1. Sc2Ni2Cu (Immm): r2SCAN scandium electric field gradient (V_zz) -2.02 ×10²¹ V/m², asymmetry parameter η of the Sc EFG tensor 0.63, magnitude of C_Q(Sc) 10.8 MHz, maximum scandium nuclear quadrupole resonance (NQR) frequency 2.21 MHz, nickel electric field gradient (V_zz) 6.53 ×10²¹ V/m², asymmetry parameter η of the Ni EFG tensor 0.24
2. NiPd4Ag2 (Cmmm): r2SCAN nickel electric field gradient (V_zz) 3.30 ×10²¹ V/m², asymmetry parameter η of the Ni EFG tensor 0.00, magnitude of C_Q(Ni) 12.9 MHz, maximum nickel nuclear quadrupole resonance (NQR) frequency 6.46 MHz, silver electric field gradient (V_zz) 1.01 ×10²¹ V/m², asymmetry parameter η of the Ag EFG tensor 0.70
3. AuSnF6 (P-1): r²SCAN+rVV10 tin electric field gradient (V_zz) -16.2 ×10²¹ V/m², asymmetry parameter η of the Sn EFG tensor 0.05
4. KTi2Cl6 (C2/m): r²SCAN+U+rVV10 potassium electric field gradient (V_zz) -1.60 ×10²¹ V/m², asymmetry parameter η of the K EFG tensor 0.12, magnitude of C_Q(K) 2.33 MHz, maximum potassium nuclear quadrupole resonance (NQR) frequency 1.17 MHz, titanium electric field gradient (V_zz) 5.28 ×10²¹ V/m², asymmetry parameter η of the Ti EFG tensor 0.74
5. K4NaNp3O8 (R-3m): r²SCAN+U sodium electric field gradient (V_zz) 0.87 ×10²¹ V/m², asymmetry parameter η of the Na EFG tensor 0.00, magnitude of C_Q(Na) 2.20 MHz, maximum sodium nuclear quadrupole resonance (NQR) frequency 1.10 MHz
6. SrMg2AuSi (I4mm): r2SCAN strontium electric field gradient (V_zz) 5.57 ×10²¹ V/m², asymmetry parameter η of the Sr EFG tensor 0.00, magnitude of C_Q(Sr) 41.1 MHz, maximum strontium nuclear quadrupole resonance (NQR) frequency 6.85 MHz, magnesium electric field gradient (V_zz) 0.30 ×10²¹ V/m², asymmetry parameter η of the Mg EFG tensor 0.93
7. Ca3Zn2In3 (Cmcm): r2SCAN zinc electric field gradient (V_zz) 3.43 ×10²¹ V/m², asymmetry parameter η of the Zn EFG tensor 0.14, magnitude of C_Q(Zn) 10.1 MHz, maximum zinc nuclear quadrupole resonance (NQR) frequency 3.03 MHz
8. NaSn2F5 (P4_2/nbc): r2SCAN tin electric field gradient (V_zz) -24.9 ×10²¹ V/m², asymmetry parameter η of the Sn EFG tensor 0.31